Sr2AgAuSb2 in P-6m2, on the lattice of Sr2AgAuBi2 by DFT-PBE → average nearest-neighbour interatomic distance 3.091 Å, avg. NN distance at the Sb site (3 neighbors) 2.839 Å
Bi2Sb2Se3Te3 in Cm, #8, shear strain of +3.38% between the [001] and [010] directions by PBE+D3(BJ) → average nearest-neighbour interatomic distance 2.894 Å, minimum first-shell coordination distance d_min of Bi 2.910 Å, longest Bi bond length in the first coordination shell 3.169 Å
SnScSbTe4, nanosheet by DFT-PBE → average nearest-neighbour interatomic distance 3.017 Å, thickness between the outermost atoms 10.88 Å, length of lattice vector a 4.320 Å, avg. NN distance at the Sc site (6 neighbors) 2.990 Å
Ge2SnSe2Te in Imm2, +1.5% shear strain between [001] and [100] by DFT-PBEsol → average nearest-neighbour interatomic distance 2.753 Å, minimum first-shell coordination distance d_min of Te 2.786 Å, longest Te bond length in the first coordination shell 3.281 Å
In2Al2PBi3 in Pmm2, #25, shear strain of +0.75% between the [001] and [100] directions by DFT-PBEsol → average nearest-neighbour interatomic distance 2.619 Å, minimum first-shell coordination distance d_min of Bi 2.731 Å, longest Bi bond length in the first coordination shell 2.877 Å
Ta-W-Mo compound TaWMo in Fmm2, #42, uniaxial ε_[100] = +3%, ε_⊥ = 0 by DFT-PBE → average nearest-neighbour interatomic distance 2.770 Å, minimum first-shell coordination distance d_min of Mo 2.743 Å, longest Mo bond length in the first coordination shell 2.828 Å
tantalum niobium nitride (TaNbN) in P4/nmm, #129, ε_biax = +2% in the (110) plane, all other strains zero by DFT-PBEsol → average nearest-neighbour interatomic distance 2.230 Å, minimum first-shell coordination distance d_min of Nb 2.237 Å, longest Nb bond length in the first coordination shell 2.237 Å
ordered Sn0.1Si0.4Ge0.5 in Imm2, #44, shear strain of +3% between the [001] and [100] directions by DFT-PBE → average nearest-neighbour interatomic distance 2.439 Å, minimum first-shell coordination distance d_min of Si 2.419 Å, longest Si bond length in the first coordination shell 2.473 Å
ZnAl2CGe in P3m1, #156, pressure: 16 GPa by DFT-PBE (remark: doubtful) → average nearest-neighbour interatomic distance 2.164 Å, longest Ge bond length in the first coordination shell 2.456 Å, relative volume variation -21.24 %
tin platinum selenide (SnPtSe4) in P-3m1, #164, fixed SnPtS4 cell by PBE+D3(BJ) → average nearest-neighbour interatomic distance 2.575 Å, avg. NN distance at the Se site (3 neighbors) 2.575 Å
Sc4GeO8 in C2/m, #12, fixed Ga4GeO8 cell by DFT (r2SCAN) → average nearest-neighbour interatomic distance 1.925 Å, mean first-shell distance at the Sc site 2.076 Å
Ba-Tl-Cd-Sn compound Ba4TlCdSn2 in R-3m, #166, fixed Ba4HgCdSn2 cell by DFT-PBE → average nearest-neighbour interatomic distance 3.654 Å, avg. NN distance at the Tl site (8 neighbors) 3.693 Å